First-principles data

According to SevenNet-l3i5 (machine-learned potential), Ga2In3N5 (space group C2/m) has a cell volume per atom of 11.8 Å³/atom.

At the mBJ level, rhodochrosite (MnCO3) (uniaxial strain ε = -2% along [0001]) shows a calculated band-gap energy of 4.51 eV.

At the vdW-DF-cx level, orthorhombic CaPb2Hf3O9 (space group Cmmm, No. 65) (at 1.5 GPa) shows a m_e* of 0.56 mₑ.

According to DFT-r2SCAN, rhombohedral Sr3Rh7Cu2 (space group R-3m, No. 166) (at 2.5 GPa) has a unit cell dimension a of 5.343 angstrom, a c lattice constant of 25.38 angstrom, a ρ of 8.816 g/cc, an average nearest-neighbour interatomic distance of 2.694 angstrom, a distance from rhodium to the closest atom in its first coordination shell of 2.548 angstrom and a maximum first-shell Rh–neighbour separation r_max of 2.692 angstrom.

At the LDA (VWN) level, monoclinic Ta2NbMo6 (space group C2/m, No. 12) shows a calculated band-gap energy of 0.00 eV.

At the DFT-PBEsol level, orthorhombic Mo2Ir (space group Cmcm, No. 63) shows a D(E) averaged from about 0.2 eV below to about 0.2 eV above E_F of 0.876 states/eV per atom.

At the DFT-r2SCAN level, monoclinic Fe2Co5Ni5 (space group C2/m, No. 12) shows a D(E) averaged from about 0.4 eV below to about 0.4 eV above E_F of 0.807 states/eV per atom, a spin polarisation of the electronic states near the Fermi level of -67.04 % and a largest local spin magnetic moment μ_spin of 2.991 μB.

At the DFT-HSE06 level, tetragonal Ta2Ga (space group I4/mmm, No. 139) (cell parameters taken from Ta2Cd) shows a calculated band-gap energy of 0.00 eV.

At the DFT-PBEsol level, IrAl2 (space group Fm-3m) shows a bulk modulus B of 149 GPa.

According to DFT-HSE06, CaCo3SiGe3O12 (space group R-3) has a largest local spin magnetic moment μ_spin of 2.676 μB.

At the r²SCANh level, trigonal In3AlNAs3 (space group P3m1, No. 156) (+2.4% (0001) biaxial strain, out-of-plane dimension fixed) shows a calculated band-gap energy of 0.22 eV.

According to WC, Ta6ZrRu (space group I4/mmm) (on the lattice of Ta6VRu) has a D(E) averaged from about 0.2 eV below to about 0.2 eV above E_F of 0.916 states/eV per atom.

At the AM05 level, hexagonal Ti2TaC (space group P6_3/mmc, No. 194) (at 20 GPa) shows a D(E) averaged from about 0.2 eV below to about 0.2 eV above E_F of 0.836 states/eV per atom.

According to r²SCAN+rVV10, Sn3SSe5 (space group Cm) (on the lattice of Pt3SSe5) has a D(E) averaged from about 0.2 eV below to about 0.2 eV above E_F of 0.057 states/eV per atom.

According to DFT-PBEsol, tetragonal AgBi2PSe2 (space group I-4m2, No. 119) has a cell volume per atom of 31.3 Å³/atom.

According to DFT (LDA), triclinic C4H10O (space group P1, No. 1) (at 6 GPa) has a calculated E_g^dir of 6.486 eV.

At the DFT-HSE06 level, tetragonal Ti2TaMoNi2 (space group P4mm, No. 99) shows a calculated band-gap energy of 0.00 eV.

According to HSE03, fcc Rn has a calculated band-gap energy of 5.84 eV.

According to DFT-HSE06, rhombohedral NiMoF6 (space group R-3, No. 148) has a net magnetic moment μ of 0.00 μB/atom.

According to PBEsol+D3(BJ), triclinic C11H17NO3 (space group P1, No. 1) has a calculated E_g^dir of 4.258 eV.

At the vdW-DF2 level, rhombohedral CsOsBr6 (space group R-3m, No. 166) shows a formation enthalpy of -0.90 eV/atom.

According to DFT-HSE06, tetragonal ZrO2 (under +2.25% shear between [100] and [001]) has an average nearest-neighbour interatomic distance of 2.070 angstrom, a distance from zirconium to the closest atom in its first coordination shell of 2.069 angstrom and a maximum first-shell Zr–neighbour separation r_max of 2.075 angstrom.

At the r²SCAN+D3(BJ) level, rock-salt HgS (space group Fm-3m, No. 225) (remark: doubtful) shows an energy per atom referenced to the P3221 structure of 149.5 meV atom⁻¹.

At the DFT (LDA) level, monoclinic LaSc6AlN8 (space group C2/m, No. 12) (remark: doubtful: it includes the strain energy of another functional's geometry) shows a formation enthalpy of -2.01 eV/atom.